First-principles data

Fe₄SrBaO₈ (space group P3̄1m, No. 162) / HSE06 (remark: not the ground state) / net magnetization 1.43 Bohr magnetons per atom